{"compound": "Ba₂RuTaO₆", "space_group": "Fm3̄m, #225", "system": "uniaxial strain ε = +1% along [001]", "method": "DFT-PBEsol", "volume [Å³/atom]": 13}